{"formula": "orthorhombic TiNiSi", "sg": "Pnma", "case": "(010) surface, 7.3 Å film", "xc": "DFT (PBE)", "work function [eV]": 4.4}
{"formula": "TiSiC₂", "sg": "P3m1", "case": "neutral Ti-site vacancy (site 2 of 4), 48-atom host supercell, chemical potentials taken from the elemental phases", "xc": "SevenNet-0 (machine-learned potential)", "formation energy [eV]": 7.2}
{"formula": "C15 ZrV2", "sg": "Fd-3m", "xc": "LAK", "remark": "doubtful", "density of states within about 0.4 eV of the Fermi level [states/eV per atom]": 2.076}
{"formula": "rutile TiO₂ (0 0 1)", "sg": "P4₂/mnm", "case": "7.4 Å thick", "xc": "HSEsol", "calculated band gap [eV]": 3.0, "lab value": "bulk TiO2 (rutile, P42/mnm): band gap = 3.0 eV (bulk)"}
{"formula": "In₃GaSe₄", "sg": "P3m1", "xc": "optB88-vdW", "calculated widest gap near the Fermi level [eV]": 0.355, "calculated gap between filled and empty levels [eV]": 0.355}
{"formula": "SnGe", "case": "film with its surfaces parallel to the (100) planes, ca. 11 Å thick, outermost tin exchanged for silicon", "xc": "DFT (PBEsol)", "work function [eV]": 4.3}
{"formula": "AlGaN₂ (1 0 0)", "sg": "P4̄m2", "case": "14.1 Å thick", "xc": "PBE+D3(BJ)", "remark": "doubtful: it includes the strain energy of another functional's geometry", "surface energy [J/m²]": 2.4}
{"formula": "MgZnSe₂ (112̄0)", "sg": "P3m1", "case": "4.1 Å thick", "xc": "DFT (PBEsol)", "electron affinity [eV]": 3.3}